{"compound": "one Ga atom on free-standing graphene with a divacancy", "method": "r2SCAN+rVV10", "remark": "not checked against measurements; a trap on the path costs more to leave; leaving the opening costs more", "penetration barrier through the sheet from the landing site [eV]": 0.39}